Computed values

Within r²SCAN, SrBeNpN$_3$ [P2$_1$/m] is found to have an electron density of states mass of 2.0 m_e, an effective density of conduction states at 300 K of 7.2e+19 per cm³, a distance to the next conduction band of its spin of 0.26 eV, a hole mass of 44 m_e, a hole density of states mass of 32 m_e and an effective density of valence states at 300 K of 4.6e+21 per cm³.
K$_2$Li$_2$CdF$_6$ [C2/m] was studied in r²SCAN, where its electron density of states mass equals 0.65 m_e, its effective density of conduction states at 300 K equals 1.3e+19 per cm³, its distance to the next conduction band equals 3.41 eV, its hole mass equals 4.3 m_e, its hole density of states mass equals 8.6 m_e and its effective density of valence states at 300 K equals 6.4e+20 per cm³.